Calculated properties

Compound	Case	Functional	Remark	Removal energy at the easiest site found, with any ligands taken from the surface [eV]
Ge(111), with one H on each top Ge atom, after adsorbing 3.2 H per nm²	removal of one surface atom as GeH4(g), 1.25 nm² cell	rev-vdW-DF2//r2SCAN+rVV10	not checked against measurements; a rebuilt layer, which a real surface needn't reach; an upper bound	1.11
clean InP(110) surface after uptake of 12.2 I atoms/nm²	removal of one surface atom as PI3(g), 1.47 nm² cell	RPBE//r2SCAN+rVV10	not checked against measurements; a lower structure may exist; a rebuilt layer, which a real surface needn't reach; an upper bound	-0.43
clean GaAs(110) surface after uptake of 13.3 F atoms/nm²	removal of one surface atom as GaF(g), 1.35 nm² cell	RPBE//r2SCAN+rVV10	not checked against measurements; a rebuilt layer, which a real surface needn't reach; an upper bound	3.23